First-principles data

Q: What does ωB97X-D3(BJ) give for gaseous [ZnCl2]2 (name: zinc dichloride dimer)?
A: The Zn-Zn internuclear distance is 3.095 Å and the minimum interatomic separation between Zn and Cl is 2.109 Å.